ordered inverse spinel dizinc titanate, start: r²SCAN, carriers: electrons by G0W0 from r²SCAN, with spin-orbit coupling where it matters, at 300 K -> m*_DOS (electrons, G0W0) 1.93 m0
Al3SiCN3 [Pm], start: r²SCAN, carriers: electrons by G0W0 from r²SCAN, with spin-orbit coupling where it matters, at 300 K -> m*_DOS (electrons, G0W0) 0.65 m0
corundum-type gallium sesquioxide, start: r²SCAN, carriers: electrons by G0W0 from r²SCAN, with spin-orbit coupling where it matters, at 300 K -> m*_DOS (electrons, G0W0) 0.25 m0
InAlO3 [P63/mmc], start: r²SCAN, carriers: electrons by G0W0 from r²SCAN, with spin-orbit coupling where it matters, at 300 K -> m*_DOS (electrons, G0W0) 0.28 m0
Sr3Zr2O7 [I4/mmm], start: r²SCAN, carriers: electrons by G0W0 from r²SCAN, with spin-orbit coupling where it matters, at 300 K -> m*_DOS (electrons, G0W0) 1.01 m0